Task: estimate the CCSD(T)//ωB97X-D3(BJ) result for the ionizing electron–AsH(SiH3) collision producing AsH + SiH3⁺ + 2e in the gas phase (remark: not checked against measurements).
Answer: Eth (thermochemical, 0 K) 10.60 eV

Q: What does r2SCAN+rVV10 give for a loss peak (mostly the Si-H stretch of SiH bonded to three C) in the infrared difference spectrum (after less before, reacting groups only, field normal to the surface, 20 cm-1 line width) of the step Si-H* + SiMe3(NMe2) → Si-SiMe3* + HNMe2 on 4H-SiC(0001), with one H on each top Si atom (1.0 nm² cell) (remark: the product may have lower forms)?
A: The harmonic vibrational wavenumber ν̃ is 2187 cm⁻¹.

Q: What does HSE06 on r2SCAN geometries give for an O atom (bonded to 2 In and 2 Zn; 3.84 Å from the defect) at interstitial H (charge +1; as a hydroxyl; nearest metals Ga at 2.3 Å, Ga at 2.7 Å, In at 2.8 Å, Zn at 2.9 Å and In at 3.0 Å) in non-crystalline InGaZnO4 formed by cooling at 3 kelvin per picosecond (remark: such values missed their lab check; a learned potential made the glass; includes a lasting rearrangement of the glass)?
A: The ¹⁷O quadrupole coupling C_Q (eQV_zz/h) is 2.46 MHz.

Task: estimate the PBE0-D3(BJ)//ωB97X-D3(BJ) result for gaseous RuCl4 (remark: a ground state's spin is unsure).
Answer: energy of the quintet relative to the singlet 6.1 kJ/mol and singlet–triplet energy difference (triplet minus singlet) 22.0 kJ mol⁻¹

Task: estimate the HSE06 result for interstitial C in alpha-quartz SiO2 in P3221 (charge -1, spin 1/2, about C1 symmetry).
Answer: total net spin on carbon atoms 0.61 electrons, total net spin on oxygen atoms 0.30 electrons and total net spin on silicon atoms 0.09 electrons

Task: estimate the harmonic transition-state theory on rev-vdW-DF2 result for the reaction Ru(C2H5)Cp(CO)2* + H* → RuCp(CO)2* + C2H6* on Ru(0001) (remark: this method missed its lab check on barriers).
Answer: log10(kf/s⁻¹) at 200 °C, per site at unit coverages 1.2, log10(kf/s⁻¹) at 300 °C, per site at unit coverages 3.3, log10(kf/s⁻¹) at 400 °C, per site at unit coverages 4.9 and log10 of the reverse rate constant in s⁻¹ at 300 °C, per site at unit coverages -5.8

Task: estimate the ωB97M-V//ωB97X-D3(BJ) result for the gas-phase dissociation Te(NMe2) → Te + NMe2 (remark: not checked against measurements).
Answer: bond dissociation energy at 0 K 1.83 eV

Task: estimate the TASK result for near-interfacial V_O in an amorphous Al2O3/InGa3Zn2O8 bilayer, both layers amorphous (2.6 Å from interface 1 in a-InGa3Zn2O8, coordinated by 1 Ga and 2 Zn) (remark: one site in one model; one charge is only metastable; the glass itself may hold the carrier; includes a wider rearrangement of the stack; not converged with the cell's size; a lower structure may be missing; the same calculation in HSE06 missed its lab check).
Answer: +2/+1 trap level above the valence band edge of amorphous InGa3Zn2O8 2.93 eV

Task: estimate the r2SCAN+rVV10 result for (dimethylamino)trimethylsilane adsorbed on TiN(111), with a full layer of F in the places of the next N (0.93 nm² cell).
Answer: shortest distance from the molecule's H to the surface's F 2.50 Å and sum of the Bader net atomic charges over the adsorbed molecule 0.04 e

Q: What does r2SCAN ΔSCF on r2SCAN+rVV10 geometries give for a Cl atom (in ClSi; bonded to Si) of reacted SiCl2 (split into ClSi (on Si) and Cl (on Si)) on bare Si(100), with buckled dimers (p(2×2)) (coverage 0.85 per nm²) (remark: its lab check passed, but had no case like this; other products may be lower)?
A: The Cl 2p3/2 core-electron binding energy (CEBE) from the adsorbate-free substrate's vacuum level on a scale anchored to one measured line is 204.35 eV.

Q: What does RPBE//rev-vdW-DF2 give for the reaction CH3CC(O)CCHCHC* → CH2CC(O)CCHCHC* + H* on Ir(111)?
A: The forward activation barrier from the adsorbed reactant is 0.32 eV.

Q: What does RPBE//rev-vdW-DF2 give for the decomposition step of surface-bound cyclic CH2CH2CH2CH2CH2CH2 to cyclic CH2CH2CH2CH2CH2CH plus adsorbed H on Mo(111) (remark: not checked against measurements)?
A: The reaction energy with each species adsorbed separately is 0.03 eV.

Task: estimate the r2SCAN+rVV10 result for the band of the scissor of NH2 bonded to N (mixed with the wag of NH2 bonded to N; one mode per cell) at the reacting site after the step N-MoF5* + N2H4 → N-MoF4(NHNH2)* + HF (earlier: MoF6 binds at N-H and loses F as HF; one surface proton had also moved) on β-Si3N4(0001) functionalized with NH2 at 6.0/nm² and NH at 6.0/nm² (1.5 nm² supercell) (remark: such values missed their lab check in r2SCAN+rVV10; the product may have lower forms).
Answer: harmonic vibrational wavenumber ν̃ 1626 cm⁻¹

Task: estimate the HSE06+D3(BJ)//r2SCAN+rVV10 result for Pd4 cluster adsorbed on clean AlN(10-10) (without surface reaction) (remark: the same calculation in r2SCAN+rVV10 missed its lab check).
Answer: energy of the heaped or upright form less the flat-lying form 0.37 eV

Task: estimate the harmonic transition-state theory on optB88-vdW//rev-vdW-DF2 result for the decomposition of chemisorbed or physisorbed CH3CH2NHCH3 to surface-bound CH3NHCH2CH2 and H on Ni/Si-terminated NiSi(111) (remark: the same calculation in rev-vdW-DF2 missed its lab check on barriers).
Answer: log₁₀ of the forward rate constant kf (s⁻¹) at 200 °C -2.4, log₁₀ of the forward rate constant kf (s⁻¹) at 300 °C 0.1, log₁₀ of the forward rate constant kf (s⁻¹) at 400 °C 1.9, log10 of the reverse rate constant in s⁻¹ at 300 °C, per site at unit coverages -3.6 and log10 of the reaction probability per gas-surface collision at 300 °C -4.0

Q: What does CCSD(T)//ωB97X-D3(BJ) give for the gas-phase reaction between SiH2(CH3)2 and SiH2 yielding the insertion product CH3SiH(CH3)SiH3 (remark: the same calculation in ωB97M-V missed its lab check on activation energies; a lower saddle may exist)?
A: The relative enthalpy ΔH of the singlet TS in step 2 of 2 at 298 K (separated reactants as zero) is -55.9 kJ mol⁻¹.

Task: estimate the RPBE result for a regular Hf-O bond near the interface of monoclinic HfO2(001) on amorphous SiO2 (0.3 Å into the monoclinic HfO2 from interface 1, total charge 0, reaction: Hf-O + HF → Hf-F + H-O) (remark: one path at one site in one model; the bonds that change differ from those named; not checked against measurements).
Answer: forward activation energy 0.29 eV, activation energy of the reverse reaction 0.26 eV and reaction energy (negative = exothermic) 0.04 eV

Q: What does rev-vdW-DF2//r2SCAN+rVV10 give for the reaction SiMe3* → SiMe2* + Me* (further dissociation; following SiMe3(NMe2) → SiMe3* + NMe2*; the grafted Si is bonded to three W of the surface) on bare W(110) (1.13 nm² cell) (remark: not checked against measurements)?
A: The activation energy barrier (Ea) is 0.46 eV and the reverse reaction barrier is 0.41 eV.

Q: What does LDA give for (Ga, Nb)-codoped t-Hf0.5Zr0.5O2 (P42/nmc) with dopants on 12.5% and 12.5% of cation sites, respectively (zero stress, one Hf12Zr12Ga4Nb4O64 special quasirandom structure (SQS)) (remark: the same calculation in r2SCAN+rVV10 missed its lab check; the tetragonal cell is distorted, and is tetragonal only on average)?
A: The one third of the trace of the static dielectric tensor at fixed strain is 42.5, the minimum principal static dielectric constant (clamped, constant strain) is 19.1, the intermediate principal static κ at fixed strain is 39.9 and the ε_max^S (static, largest principal value) is 68.5.

Q: What does ωB97M-V without VV10//ωB97X-D3(BJ) give for gaseous AlF3 (name: aluminium trifluoride) (remark: not checked against measurements)?
A: The orientationally averaged static electronic polarizability is 3.11 Å³.

Q: What does scalar-relativistic CCSD(T) give for the isolated neutral Si–Zr diatomic system (lowest state found, referenced to the free atoms) (remark: not checked against measurements)?
A: The interaction energy at a separation of 0.25 Å is 6370.8 eV, the interaction energy at a separation of 0.3 Å is 4151.0 eV, the interaction energy at a separation of 0.35 Å is 2858.7 eV, the interaction energy at a separation of 0.4 Å is 2060.7 eV, the interaction energy at a separation of 0.45 Å is 1516.9 eV and the interaction energy at a separation of 0.5 Å is 1111.5 eV.

Task: estimate the HSE06 result for a substitutional calcium impurity at the zirconium site (CaZr) in monoclinic ZrO2 (net spin moment: 0 μB for charge 0, 1 μB for charge -1) (remark: one charge is never the lowest (negative U); such values missed their lab check).
Answer: energy released on relaxing charge state -1 from the equilibrium geometry of charge state 0 to its own 3.76 eV

Task: estimate the r2SCAN+rVV10 result for a tetragonal BaTiO3(001) thin film (space group P4mm) with gold (001) top and bottom electrodes shorted together (17 cation planes thick, ending in TiO2, fcc Au strained to fit the film, abrupt single-domain model, planes counted from the interface that the polarization points away from) (remark: not checked against measurements).
Answer: layer-averaged cation Bader charge (cation layer 13) 2.28 e, layer-averaged cation Bader charge (cation layer 14) 1.56 e, layer-averaged cation Bader charge (cation layer 15) 2.29 e, layer-averaged cation Bader charge (cation layer 16) 1.56 e and layer-averaged cation Bader charge (cation layer 17) 2.24 e

Task: estimate the transition-state theory on rev-vdW-DF2//r2SCAN+rVV10 result for bis(cyclopentadienyl)dihydridomolybdenum adsorbed on a full inhibitor layer of acetylacetone (enol) (bound by Hacac + OH* → C5H7O2* + H2O; 3.6 per nm²) on amorphous Al2O3 surface with an OH density of 7.2 nm⁻² (1.11 nm² surface unit cell) (remark: not checked against measurements; one patch of a glass that a learned potential made; the slab has a lower form; with estimated vibrations).
Answer: molecular desorption activation energy from the local Arrhenius slope at 250 °C 0.45 eV, decadic logarithm of the molecular desorption rate constant in s⁻¹ at 150 °C 11.6 and decadic logarithm of the molecular desorption rate constant in s⁻¹ at 250 °C 12.7